First-principles data

Co₃NiSi₄ [R3, #146] was studied in PBEsol, where its unit-cell edge length a equals 6.214 Å and its lattice constant c equals 7.647 Å. A molybdenum-on-niobium substitution (site 2 of 2) in LaYNb₂O₈ [C2, #5] (site fraction 1/4) was studied in AM05 (remark: doubtful: it includes the strain energy of another functional's geometry), where its substitution energy equals 3.25 eV. Within MACE-MPA-0 (machine-learned potential), an antimony-on-germanium substitution in GeSi₃O₈ [Immm, #71] (site fraction 1/4) is found to have a substitution energy of 2.37 eV. Within PBEsol, CdAlGaSe₄ [I4̄, #82] is found to have a formation energy of -0.68 eV per atom.